Computed values

Within HSE06, a nanosheet of TiSn2S3Se3 (uniaxial Δa/a_0 = +1%, with a the shortest lattice vector) (remark: doubtful) is found to have an electron affinity of 5.76 eV.

Within PBE, a sheet of WMoTe4 is found to have an electron affinity of 3.72 eV.

A nanosheet of Bi2S3 was studied in PBE+D3, where its electron affinity equals 5.24 eV.

A nanosheet of Bi2Sb2Te3Se3 (strained +1.6% along both in-plane axes) was studied in PBE, where its electron affinity equals 5.03 eV.

A nanosheet of InSbS3 (lattice parameters set to InSbSe3 values) was studied in PBE (remark: doubtful), where its electron affinity equals 5.28 eV.

A nanosheet of GaTe was studied in PBE, where its electron affinity equals 3.88 eV.

Within PBE, a nanosheet of InSe (uniaxially strained in-plane by +2.4%, normal to a shortest lattice vector) is found to have an electron affinity of 4.61 eV.

A nanosheet of BiCl3 (in-plane uniaxial ε = +1.6%, ⊥ shortest lattice translation, other dimensions kept constant) was studied in HSE06, where its electron affinity equals 4.29 eV.

Within MS2, a sheet of MgO is found to have an electron affinity of 1.82 eV.

Within r2SCAN, a nanosheet of Sn2ZrPtS4Se4 (uniaxially strained in-plane by +0.75%, normal to a shortest lattice vector) is found to have an electron affinity of 5.38 eV.

Within HSE06, a sheet of Ti4SSe7 (on the lattice of Sn4SSe7) is found to have an electron affinity of 5.07 eV.

Within revPBE, a nanosheet of BiSb5Te9 (uniaxially strained in-plane by +2%, normal to a shortest lattice vector) is found to have an electron affinity of 4.42 eV.